Computed values

Formula  Case  Theory  Remark  Result
isolated neutral Zr–I atom pair  lowest state found, head-on (180° c.m. scattering), c.m. energies  scalar-relativistic Hartree-Fock  not checked against measurements  minimum approach distance at an energy of 1000 eV 0.708 Å; minimum approach distance at an energy of 3000 eV 0.503 Å
an isolated pair of neutral As and Lu atoms  lowest electronic state found, head-on collision, by centre-of-mass energy  scalar-relativistic Hartree-Fock  not checked against measurements  minimum approach distance at an energy of 1000 eV 0.665 Å; minimum approach distance at an energy of 3000 eV 0.4879 Å
isolated neutral Sc–Sr atom pair  lowest state found, head-on (180° c.m. scattering), c.m. energies  scalar-relativistic Hartree-Fock  not checked against measurements  minimum approach distance at an energy of 1 eV 2.806 Å; minimum approach distance at an energy of 3 eV 2.301 Å; minimum approach distance at an energy of 10 eV 1.804 Å; minimum approach distance at an energy of 30 eV 1.444 Å; minimum approach distance at an energy of 100 eV 1.091 Å; minimum approach distance at an energy of 300 eV 0.822 Å
an isolated pair of neutral F and Y atoms  lowest electronic state found, head-on collision, by centre-of-mass energy  scalar-relativistic Hartree-Fock  not checked against measurements  minimum approach distance at an energy of 1000 eV 0.4474 Å; minimum approach distance at an energy of 3000 eV 0.292 Å